Simulation summary

Formula & Space group & Functional & Remark & E$_{form}$ [eV per atom] \\
\hline
Y$_{2}$AlInO$_{6}$ & Cm & r²SCAN+D3(BJ)-ATM & doubtful: it includes the strain energy of another functional's geometry & -3.25 \\
ZrRuS & F$\bar{4}$3m & SCAN+rVV10 & - & -0.77 \\
TiMoS$_{4}$ & R3m & r²SCAN+D3(BJ) & - & -1.23 \\
TaW$_{4}$Mo & P$\bar{3}$m1 & rMS-RPBEl & - & -0.08 \\